When Zr2Ni4ZnAl (P-3m1) is calculated with SevenNet-0 (machine-learned potential), the C44 is 34.30 GPa, the isotropic Poisson ratio (VRH) is 0.391, the longitudinal wave speed cL in a polycrystal is 5.290 km s⁻¹, the transverse acoustic velocity vT in polycrystalline form is 2.242 km s⁻¹ and the Debye temperature (elastic) is 307.4 K.
When Ti5Pt4Pd (P4/mmm) is calculated with PET-OMat-S (machine-learned potential), the C44 is 90.49 GPa, the isotropic Poisson ratio (VRH) is 0.312, the longitudinal wave speed cL in a polycrystal is 4.802 km s⁻¹, the transverse acoustic velocity vT in polycrystalline form is 2.511 km s⁻¹ and the Debye temperature (elastic) is 335.1 K.
We ran PET-MAD-S 1.6 (machine-learned potential) on Ti3Cu2AgS8 (R-3m) and found that its C44 is 20.37 GPa, its max. Γ phonon freq. (computed cell) is 366.6 cm⁻¹, its Ti3Cu3S8–Ti3Ag3S8 mixing energy (R-3m endmembers as reference) is 3.858 meV per atom, its isotropic Poisson ratio (VRH) is 0.347, its longitudinal wave speed cL in a polycrystal is 5.567 km s⁻¹ and its transverse acoustic velocity vT in polycrystalline form is 2.696 km s⁻¹.
We ran PET-MAD-S 1.6 (machine-learned potential) on Al2B2P3As (P3m1) and found that its C44 is 55.06 GPa, its isotropic Poisson ratio (VRH) is 0.229, its empirical Vickers hardness estimate is 10.22 GPa, its longitudinal wave speed cL in a polycrystal is 7.894 km s⁻¹, its transverse acoustic velocity vT in polycrystalline form is 4.683 km s⁻¹ and its Debye temperature (elastic) is 608.0 K.
We ran DFT (PBEsol) on MgSc5Pt4 (P4/mmm) and found that its C44 is 54.51 GPa, its isotropic Poisson ratio (VRH) is 0.314, its longitudinal wave speed cL in a polycrystal is 3.929 km s⁻¹, its transverse acoustic velocity vT in polycrystalline form is 2.048 km s⁻¹ and its Debye temperature (elastic) is 259.5 K.
When Sc4Tl3InSe8 (R-3m) is calculated with MACE-MPA-0 (machine-learned potential), the C44 is 24.67 GPa, the max. Γ phonon freq. (computed cell) is 242.8 cm⁻¹, the ScInSe2–ScTlSe2 mixing energy (R-3m endmembers as reference) is 2.007 meV per atom, the isotropic Poisson ratio (VRH) is 0.237, the longitudinal wave speed cL in a polycrystal is 3.422 km s⁻¹ and the transverse acoustic velocity vT in polycrystalline form is 2.010 km s⁻¹.
When Ti3Pd3SiGe2 (P-62m) is calculated with PET-MAD-S 1.6 (machine-learned potential), the C44 is 88.15 GPa, the max. Γ phonon freq. (computed cell) is 365.3 cm⁻¹, the TiPdGe–TiPdSi mixing energy (P-62m endmembers as reference) is -7.859 meV per atom, the isotropic Poisson ratio (VRH) is 0.297, the longitudinal wave speed cL in a polycrystal is 5.790 km s⁻¹ and the transverse acoustic velocity vT in polycrystalline form is 3.113 km s⁻¹.
When ScHfTi2Sb2 (I4mm) is calculated with SevenNet-l3i5 (machine-learned potential), the C44 is 38.51 GPa, the isotropic Poisson ratio (VRH) is 0.329, the longitudinal wave speed cL in a polycrystal is 4.496 km s⁻¹, the transverse acoustic velocity vT in polycrystalline form is 2.268 km s⁻¹ and the Debye temperature (elastic) is 275.6 K.
When BaSr2CaSb2O (I4mm) is calculated with MACE-MPA-0 (machine-learned potential), the C44 is 17.95 GPa, the max. Γ phonon freq. (computed cell) is 255.9 cm⁻¹, the BaSr3Sb2O–BaCa3Sb2O mixing energy (I4mm endmembers as reference) is 49.06 meV per atom, the isotropic Poisson ratio (VRH) is 0.240, the longitudinal wave speed cL in a polycrystal is 3.723 km s⁻¹ and the transverse acoustic velocity vT in polycrystalline form is 2.176 km s⁻¹.
We ran PET-MAD-S 1.6+D3(BJ) (machine-learned potential) on CaPS3 (R-3) and found that its C44 is 8.17 GPa and its isotropic Poisson ratio (VRH) is 0.258.
When Co3Al4 (R3m) is calculated with MEAM (force field) (remark: doubtful: it relaxed to a cell whose proportions differ from the given one's by over 8%), the C44 is 64.69 GPa, the isotropic Poisson ratio (VRH) is 0.327, the longitudinal wave speed cL in a polycrystal is 6.295 km s⁻¹, the transverse acoustic velocity vT in polycrystalline form is 3.191 km s⁻¹ and the Debye temperature (elastic) is 446.1 K.
When MgAgBi (F-43m) is calculated with DFT (PBEsol), the C44 is 24.75 GPa, the isotropic Poisson ratio (VRH) is 0.361, the longitudinal wave speed cL in a polycrystal is 3.284 km s⁻¹, the transverse acoustic velocity vT in polycrystalline form is 1.530 km s⁻¹ and the Debye temperature (elastic) is 177.0 K.